Computed values

ZrTaGa4 in P6/mmm
functional: PBEsol
remark: doubtful: the cell is unstable against strain in DFT
elastic constant C11: 88.78 GPa
elastic constant C12: 193.3 GPa
elastic constant C13: 95.69 GPa
elastic constant C33: 215.8 GPa
elastic constant C44: 83.57 GPa

HgPbS2 in P-4m2
functional: MACE-MPA-0 (machine-learned potential)
elastic constant C11: 43.94 GPa
elastic constant C12: 26.57 GPa
elastic constant C13: 31.43 GPa
elastic constant C33: 40.90 GPa
elastic constant C44: -20.25 GPa

K$_2$CdSiS$_4$ in I-42m, no. 121
functional: PBEsol
remark: doubtful: the cell is unstable against strain in DFT
elastic constant C11: 40.12 GPa
elastic constant C12: 34.23 GPa
elastic constant C13: 25.05 GPa
elastic constant C33: 77.35 GPa
elastic constant C44: -19.49 GPa

Ni8AuPdSn2 in P3m1
functional: MACE-MPA-0 (machine-learned potential)
elastic constant C11: 239.6 GPa
elastic constant C12: 140.7 GPa
elastic constant C13: 107.7 GPa
elastic constant C33: 257.0 GPa
elastic constant C44: 14.79 GPa

PbPo in F-43m
functional: PBEsol
remark: doubtful: the cell is unstable against strain in DFT
elastic constant C11: 26.81 GPa
elastic constant C12: 24.97 GPa
elastic constant C44: -7.73 GPa

PtCuGaZn in F-43m, no. 216
functional: MACE-MPA-0 (machine-learned potential)
elastic constant C11: 124.2 GPa
elastic constant C12: 139.6 GPa
elastic constant C44: 51.27 GPa

Cs$_2$KAgF$_6$ in Fm-3m, no. 225
functional: PBEsol
remark: doubtful: the cell is unstable against strain in DFT
elastic constant C11: -31.96 GPa
elastic constant C12: 67.85 GPa
elastic constant C44: 10.12 GPa

NaInMoF$_6$ in P312, no. 149
functional: PET-OMat-S (machine-learned potential)
elastic constant C11: 40.11 GPa
elastic constant C12: 20.46 GPa
elastic constant C13: 14.24 GPa
elastic constant C33: 20.27 GPa
elastic constant C44: -2.12 GPa

Ag3Sn4 in R-3m
functional: PET-OMAD-S (machine-learned potential)
elastic constant C11: 79.24 GPa
elastic constant C12: 54.26 GPa
elastic constant C13: 56.29 GPa
elastic constant C33: 74.12 GPa
elastic constant C44: 1.80 GPa

InLiS in R-3m, no. 166
functional: PET-OMat-S (machine-learned potential)
elastic constant C11: 27.83 GPa
elastic constant C12: 30.15 GPa
elastic constant C13: 11.64 GPa
elastic constant C33: 82.51 GPa
elastic constant C44: 0.41 GPa

Ag$_2$Ge$_3$ in P6$_3$/mmc, no. 194
functional: PET-OMAD-S (machine-learned potential)
elastic constant C11: 76.48 GPa
elastic constant C12: 88.57 GPa
elastic constant C13: 73.90 GPa
elastic constant C33: 90.87 GPa
elastic constant C44: 6.11 GPa

Zn4NiAuGa2 in P4/mmm
functional: PBEsol
remark: doubtful: the cell is unstable against strain in DFT
elastic constant C11: 117.8 GPa
elastic constant C12: 86.48 GPa
elastic constant C13: 77.84 GPa
elastic constant C33: 259.4 GPa
elastic constant C44: 40.97 GPa

Ir$_3$Ge in Fm-3m, no. 225
functional: SevenNet-l3i5 (machine-learned potential)
elastic constant C11: 172.8 GPa
elastic constant C12: 267.2 GPa
elastic constant C44: -245.8 GPa

RuPtAgAl in F-43m, no. 216
functional: r2SCAN
remark: doubtful
elastic constant C11: 145.9 GPa
elastic constant C12: 176.4 GPa
elastic constant C44: 77.31 GPa

PbBeZnSe$_3$ in P3m1, no. 156
functional: PET-OMat-S (machine-learned potential)
elastic constant C11: 66.40 GPa
elastic constant C12: 30.18 GPa
elastic constant C13: 23.31 GPa
elastic constant C33: 73.17 GPa
elastic constant C44: -31.61 GPa

Cs$_2$CuSbCl$_6$ in Fm-3m, no. 225
functional: MACE-MPA-0 (machine-learned potential)
elastic constant C11: 38.65 GPa
elastic constant C12: 11.35 GPa
elastic constant C13: 31.50 GPa
elastic constant C33: 14.07 GPa
elastic constant C44: 13.42 GPa

Ni2CuIn in Fm-3m
functional: PET-OMat-S (machine-learned potential)
remark: doubtful: the cell is unstable against strain in DFT
elastic constant C11: 121.9 GPa
elastic constant C12: 151.7 GPa
elastic constant C44: 79.08 GPa

SrPdP2O6 in R3
functional: MACE-MPA-0 (machine-learned potential)
remark: doubtful: it relaxed to a cell whose proportions differ from the given one's by over 8%
elastic constant C11: 60.67 GPa
elastic constant C12: 26.15 GPa
elastic constant C13: 7.71 GPa
elastic constant C33: 14.59 GPa
elastic constant C44: 0.26 GPa

PdCuGa2 in P4/mmm
functional: SevenNet-l3i5 (machine-learned potential)
elastic constant C11: 114.6 GPa
elastic constant C12: 120.9 GPa
elastic constant C13: 109.2 GPa
elastic constant C33: 163.6 GPa
elastic constant C44: 13.55 GPa

Hf$_2$PdZn in Fm-3m, no. 225
functional: PET-MAD-S 1.6 (machine-learned potential)
elastic constant C11: 118.5 GPa
elastic constant C12: 136.8 GPa
elastic constant C44: 34.96 GPa

TaCu$_3$Al$_2$ in P6$_3$/mmc, no. 194
functional: SevenNet-0 (machine-learned potential)
elastic constant C11: 149.6 GPa
elastic constant C12: 183.7 GPa
elastic constant C13: 107.4 GPa
elastic constant C33: 168.1 GPa
elastic constant C44: 0.46 GPa

AuCd$_4$ in I4/mmm, no. 139
functional: PET-MAD-S 1.6 (machine-learned potential)
remark: doubtful: the cell is unstable against strain in DFT
elastic constant C11: 59.88 GPa
elastic constant C12: 63.50 GPa
elastic constant C13: 55.64 GPa
elastic constant C33: 73.49 GPa
elastic constant C44: -4.72 GPa

TiTa$_2$GeC$_4$ in R3m, no. 160
functional: PET-OMAD-S (machine-learned potential)
elastic constant C11: 400.5 GPa
elastic constant C12: 194.2 GPa
elastic constant C13: 136.8 GPa
elastic constant C33: 437.6 GPa
elastic constant C44: -26.48 GPa

B1 CsCl
functional: SevenNet-0 (machine-learned potential)
elastic constant C11: 18.15 GPa
elastic constant C12: 6.39 GPa
elastic constant C44: -3.50 GPa